Simulation summary

Crystal, Space group, System, Theory, Result
Er4Ni3Si, Pmm2, -, "phonons alone in r2SCAN, at 300 K", electron MFP at 300 K from r²SCAN 4.7 nm
CsPN2, C2/c, -, HSE06 hybrid DFT, computed smallest direct gap 4.71 eV
Zr3InC2, P63/mmc, (10-10) surface, r2SCAN meta-GGA, workfunction 3.55 eV
Ti2Ta2C3, C2/m, -, r2SCAN meta-GGA, bulk elastic modulus 233 GPa